Calculated properties

C<sub>10</sub>H<sub>8</sub>N<sub>6</sub>Se<sub>2</sub>Zn (Cmce, orthorhombic) by r²SCAN+rVV10 -> NN C–H separation 1.08 angstrom, NN C–N separation 1.18 angstrom, NN C–Se separation 1.76 angstrom, NN Zn–N separation 2.02 angstrom
Ni3OF5 (Amm2) by r²SCAN+U -> K/G 2.82, longitudinal wave speed c<sub>L</sub> 6.14 km s⁻¹, transverse sound velocity 3.01 km s⁻¹, average sound speed v<sub>avg</sub> 3.38 km s⁻¹, Debye temperature 453 K, κ<sub>L</sub>,min 1.4 W/(m·K)